r2SCAN-D4//ωB97X-D3(BJ) run on ionizing electron–Fe(CO)2 collision in the gas phase that yields the Fe(CO) cation, a neutral CO fragment and 2 free electrons (remark: not checked against measurements) finished: thermochemical threshold at 0 K = 8.60 eV
CCSD(T)//ωB97X-D3(BJ) run on gas-phase dissociative electron attachment e⁻ + C6H5F → C6H4F (SMILES Fc1[c]cccc1) + H⁻, parent molecule: fluorobenzene (remark: not checked against measurements) finished: thermochemical threshold at 0 K = 4.19 eV
r2SCAN ΔSCF on r2SCAN+rVV10 geometries run on hydroxylated monoclinic HfO2(-111), with 2.3 terminal OH and 2.3 bridging OH per nm², surface Hf atom (bonded to 6 O, and to O of the adsorbate; 1.8 Å below the adsorbate-free surface's top heavy atom) beside the adsorbed product of the step (O)2Hf(C5H5)(NMe2)* + H2O → (O)2Hf(C5H5)(OH)* + HNMe2 (earlier: HfCp(NMe2)3 binds at O-H and loses NMe2 as HNMe2, then the grafted group loses NMe2 as HNMe2 to another O-H), coverage 0.76 per nm² (remark: its lab check passed, but had no case like this; the product may have lower forms; less sure for a transition metal in a compound) finished: Hf 4f7/2 core-level shift with respect to the substrate line = 0.10 eV, initial-state part of BE(Hf 4f7/2) − BE(substrate Hf 4f7/2) = 0.03 eV, Hf 4f7/2 final-state shift vs. the substrate line = 0.07 eV
RPBE//rev-vdW-DF2 run on surface reaction Si2H6* + I* → SiH3SiH2* + HI* on the Si-terminated (112) surface of tetragonal MoSi2 (remark: not checked against measurements) finished: reaction energy for separately adsorbed reactants and products = 0.65 eV
scalar-relativistic ωB97M-V run on isolated neutral Cr–Tc atom pair, lowest electronic state found, relative to the separate atoms (remark: not checked against measurements) finished: E_int at R = 0.6 Å = 956.9 eV, E_int at R = 0.7 Å = 525.4 eV, E_int at R = 0.8 Å = 290.0 eV, E_int at R = 0.9 Å = 164.5 eV, E_int at R = 1 Å = 94.97 eV, E_int at R = 1.1 Å = 54.74 eV
r2SCAN+rVV10 run on w-Al0.75Sc0.25N with Mg at 18.8% of the metal sites and charge-balancing vacancies at 6.25% of the N sites, stress-free, one quasi-random Al27Sc12Mg9N45 cell finished: average effective coordination number of N = 3.8, d_mean(N), bond length = 1.952 angstrom
r2SCAN+rVV10 run on Ni5 cluster on Ru(0001), unreacted with the surface (remark: this method missed its lab check; the program warned about an electronic state) finished: energy of the heaped or upright form less the flat-lying form = 1.27 eV
B2GP-PLYP-D3(BJ)//ωB97X-D3(BJ) run on gas-phase DEA channel CF2=CH + e⁻ → C2HF⁻ + F, parent molecule: 2,2-difluorovinyl radical (remark: not checked against measurements) finished: thermochemical threshold at 0 K = 2.89 eV
RPBE-D3//r2SCAN+rVV10 run on AlHMe2 adsorbed on fluorinated α-Al2O3(0001), with 15.3 bridging F per nm², coverage 0.73 per nm², intact (remark: not checked against measurements; counts from the monomer, though the vapour can be largely dimers) finished: ΔE_ads (negative means binding) = -0.31 eV
r2SCAN meta-GGA run on amorphous mixed oxide of indium, gallium and zinc in the atomic proportions 4:1:1, O atom (bonded to 4 In; 3.27 Å from the defect) at interstitial H (charge -1; as H on metal; nearest metals In at 1.8 Å, In at 2.1 Å, Zn at 2.2 Å, Zn at 2.8 Å and Ga at 3.0 Å) (remark: not checked against measurements; a learned potential made the glass; the structure isn't a minimum in HSE06; usually not the lowest form at this charge; without the cell's charged background, about 0.2 eV higher per unit of positive charge; with the core hole its sign may differ) finished: initial-state O 1s core-level shift (CLS) from the mean O binding energy in the defect-free film = 0.30 eV, initial-state contribution to the O 1s binding energy shift, referenced to the same atom with no defect present = -0.09 eV
optB88-vdW//rev-vdW-DF2 run on the reaction CH3C(CH2)NC(CH3)N* → CH3C(CH2)N* + CH3CN* on Cu(111) (remark: the same calculation in rev-vdW-DF2 missed its lab check) finished: activation energy (E_a) relative to the adsorbed reactant state = 1.21 eV
rev-vdW-DF2 run on Ir(111)-adsorbed SiH2N(C(CH3)(NCH3))(CH3) finished: minimum adsorbate–surface N–Ir distance = 2.08 angstrom, minimum adsorbate–surface C–Ir distance = 2.09 angstrom, minimum adsorbate–surface Si–Ir distance = 2.33 angstrom, length of the longest C-N bond within the adsorbed species = 1.53 angstrom, adsorbate C–C bond length = 1.52 angstrom, d_N–Si of the adsorbed species = 1.86 angstrom
HSE06 hybrid DFT run on wurtzite gallium(III) nitride, V_{N}–Fe_{Ga} pair, charge 0, spin 2, about Cs symmetry finished: integrated spin density summed over all Fe sites = 3.68 electrons, integrated spin density summed over all Ga sites = 0.06 electrons, integrated spin density summed over all N sites = 0.26 electrons
B3LYP-D4/C-PCM run on aqueous cleavage of the Si-Si bond of SiF-Si across the dimer of a nine-atom cage cut from Si(100) and capped with H (a cluster model of silicon) by water, 3 further explicit waters, in pure water, direct path with no adduct (remark: this method missed its lab check; a lower path may exist) finished: G(top) − G(bottom) at 25 °C for the two points that set the ωB97M-V barrier = 97.9 kJ/mol
r2SCAN meta-GGA run on polar orthorhombic (Pca21) HfO2 with Y on 6.25% of the cation sites, Sc on 6.25% of the cation sites and compensating vacancies on 3.12% of the O sites, stress-free, one quasi-random Hf28Y2Sc2O62 cell (remark: not checked against measurements) finished: ⟨ε_∞⟩ = 4.60
HISS + transition-state theory with a kT/h prefactor run on interface-adjacent O vacancy in the Al2O3/In0.5Ga0.5As(001) heterostructure with a cation-terminated In0.5Ga0.5As surface, 2.0 Å into the amorphous Al2O3 from interface 1, the upper cation-terminated (001) face of In0.5Ga0.5As against Al2O3, total charge +1, reaction: H in the O vacancy → the vacancy + H on a nearby anion (remark: one path at one site in one model; the reactants have a lower arrangement; not checked against measurements) finished: decadic logarithm of the forward rate constant in 1/s, corrected for zero-point energy, at 125 °C = 4.6, decadic logarithm of the forward rate constant in 1/s, corrected for zero-point energy, at 400 °C = 8.2
ωB97M-V//ωB97X-D3(BJ) run on reaction MoCl3Br(g) + e⁻ → MoCl2Br⁺(g) + Cl(g) + 2e⁻ (remark: not checked against measurements) finished: thermochemical threshold at 0 K = 12.32 eV
rev-vdW-DF2 run on the reaction NH3* + I* → NH2* + HI* on Al-terminated θ-CuAl2(001) (remark: not checked against measurements) finished: reaction energy for separately adsorbed reactants and products = 1.05 eV
transition-state theory on ωB97M-V//r2SCAN+rVV10 run on amorphous SiO2 film surface with an areal OH density of 4.1/nm², reaction Ru(tmm)(CO)3 → Ru(tmm)(CO)2* + CO (Ru(tmm)(CO)3 = tricarbonyl(trimethylenemethane)ruthenium) at a full inhibitor layer of HCOOH (bound by HCOOH + OH* → CHO2* + H2O; 4.1 per nm²), less one molecule per cell,, 1.45 nm² cell, gas at 10 Pa (remark: not checked against measurements; one patch of a glass that a learned potential made; the slab has a lower form; with estimated vibrations) finished: log10 of the rate constant from the adsorbed state in s⁻¹ at 250 °C = -4.1
r2SCAN meta-GGA run on amorphous mixed oxide of indium, gallium and zinc in the atomic proportions 1:3:6, Zn atom (bonded to 4 O; 3.56 Å from the defect) at an O vacancy holding two H (charge +2; as one H on metal and a hydroxyl; the missing O was bonded to 1 In, 1 Ga and 1 Zn; nearest metals Ga at 2.1 Å, Zn at 2.5 Å, In at 2.7 Å, Zn at 3.3 Å and Ga at 3.5 Å) (remark: such values missed their lab check; a learned potential made the glass) finished: C_Q(⁶⁷Zn) = 22.0 MHz, asymmetry parameter η of the electric field gradient tensor = 0.56
ωB97M-V//ωB97X-D3(BJ) run on gas-phase dissociative ionization e⁻ + Ti(OEt) → Ti + OEt⁺ (rearranged) + 2 e⁻ (remark: not checked against measurements; a ground state's spin is unsure) finished: thermochemical threshold at 0 K = 10.05 eV
rev-vdW-DF2 run on the reaction Al(CH3)* → Al* + CH3* on Al/Ir-terminated IrAl(110) (remark: this method puts whole depositions too far uphill) finished: reaction energy for separately adsorbed reactants and products = 0.83 eV
scalar-relativistic ωB97M-V run on isolated neutral Cd–Cs atom pair, lowest electronic state found, classical scattering by the repulsive part of the potential, by centre-of-mass energy (remark: not checked against measurements) finished: momentum transfer cross-section σ_mt at a collision energy of 100 eV = 5.72 Å², momentum transfer cross-section σ_mt at a collision energy of 300 eV = 3.66 Å², momentum transfer cross-section σ_mt at a collision energy of 1000 eV = 2.09 Å², momentum transfer cross-section σ_mt at a collision energy of 3000 eV = 1.12 Å²
ωB97M-V//ωB97X-D3(BJ) run on gaseous WBr4, name: tungsten tetrabromide finished: 2S+1 (ground state) = 3